DFT results

Formula & System & Theory & Remark & Bader charge of the reacting Cu atom at the transition state [e] & Bader charge of the reacting C atom at the transition state [e] & Bader charge of the reacting H atom at the transition state [e] \\
\hline
clean (111) facet of Cu & reaction Ru(EtCp)2 → C14H17Ru* + H* (by C-H scission; Ru(EtCp)2 = bis(ethylcyclopentadienyl)ruthenium) at a full inhibitor layer of 1,2-ethanedithiol (bound by ethanedithiol → C2H5S2* + ½ H2; 6.1 per nm²), less one molecule per cell,, lateral cell area: 1.48 nm² & r2SCAN+rVV10 & the inhibitors move aside, over an unknown barrier; the reference layer relaxed to a lower form & 0.20 & -0.18 & -0.15 \\